Within ωB97X-D3(BJ), the gas-phase formation of RhH$_3$F$_3$ and AlH$_2$F from RhH$_2$F$_4$ and AlH$_3$ via ligand exchange (remark: a species has a lower, rearranged form; a species is a high-lying quartet, not what would really form) is found to have a first reactant's reacting Rh–F bond length of 1.81 angstrom, a Mayer bond order in reactant 1 of the Rh–F bond involved in the reaction of 0.91 and a Hirshfeld stockholder charge of the first reactant's rhodium atom of 0.77 e.